DFT results

Crystal; Space group; Case; Method; Remark; Mean electron effective mass [m_e]
YScTa2O8; P2; -; WC; doubtful; 1.75
InGaS2; R3m; sheet, 1 layer; r²SCAN+D3(BJ); -; 0.23
monoclinic Sn₂PtSSe₅; Cm; -; DFT-LDA; doubtful; 0.42
monoclinic HfSSe; P2₁/m; 2D sheet, 3 layers; rev-vdW-DF2; doubtful; 0.41